Simulation summary

| Compound | Space group | Method | Formation energy [eV/atom] |
|---|---|---|---|
| rhombohedral ordered AlP0.5As0.5 | R3m | MS2 | -0.67 |